Simulation summary

With HISS, we obtain for a W-for-In substitution paired with a Hf-for-In substitution (WIn–HfIn) in InGaZnO4 (IGZO) (P2/m) (cations ordered, sites In with 6 O at a mean 2.19 Å and In with 6 O at a mean 2.19 Å, net moment 1 μB at charge +3 and 2 μB at charge +2, taken in its metastable configuration at charge +2) (remark: the pair isn't bound at some charges; such values missed their lab check) an emission FWHM at 0 K for hole capture in charge state +2 of 0.52 eV.
With DD-r2SCAN, we obtain for a F interstitial paired with a Pt substitutional (F_i–Pt_Si) in diamond cubic silicon (Fd-3m) (net magnetization 1 μB (q = 0), 0 μB (q = -1), metastable geometry for q = 0) (remark: such values missed their lab check) an emission linewidth at 0 K for electron capture by the 0 charge state of 0.12 eV and an emission FWHM at 0 K for hole capture in charge state -1 of 0.10 eV.
Calculations on a Pt-for-Zn substitution (PtZn) in wurtzite zinc(II) oxide (P63mc) (total magnetization (μB): 1 for q = +1, 0 for q = 0) with DD-r2SCAN (remark: the spin is unsure; such values missed their lab check) yield an emission FWHM at 0 K for hole capture in charge state 0 of 0.41 eV.
Calculations on a C-for-O substitution (CO) in hexagonal lanthana (P-3m1) (net magnetization 0 μB (q = +4), 1 μB (q = +3), metastable geometry for q = +3) with DFT (r2SCAN) (remark: it has rearranged away from the named sites; one charge is never the lowest (negative U); the host also self-traps holes; such values missed their lab check) yield an emission FWHM at 0 K for hole capture in charge state +3 of 0.54 eV.